Q: What does PBEsol give for Hg4S3Se [I4/mmm, #139]?
A: The lowest zone-center optical phonon frequency (negative if imaginary) is 41.61 cm⁻¹.

Q: What does PET-OMat-S (machine-learned potential) give for CaScS2 [R-3m, #166]?
A: The lowest zone-center optical phonon frequency (negative if imaginary) is 177.7 cm⁻¹.

Q: What does r2SCAN give for K2BaTa2O7 [I4/mmm, #139]?
A: The lowest zone-center optical phonon frequency (negative if imaginary) is 69.07 cm⁻¹.

Task: estimate the EAM (force field) result for CuAg3 [Pm-3m, #221].
Answer: lowest zone-center optical phonon frequency (negative if imaginary) 112.7 cm⁻¹

Q: What does HSE06 give for ScAuOSe [Cmme, #67]?
A: The lowest zone-center optical phonon frequency (negative if imaginary) is -35.99 cm⁻¹.

Q: What does r2SCAN give for Be4Te3Se [Amm2, #38] (under biaxial strain of +1% in the (010) plane)?
A: The lowest zone-center optical phonon frequency (negative if imaginary) is 28.98 cm⁻¹.

Task: estimate the r2SCAN result for Al6SbAs5 [Cm].
Answer: lowest zone-center optical phonon frequency (negative if imaginary) 58.09 cm⁻¹

Task: estimate the PBEsol result for Pb2Ge3C [Cm, #8] (under an applied pressure of 4 GPa).
Answer: lowest zone-center optical phonon frequency (negative if imaginary) 30.34 cm⁻¹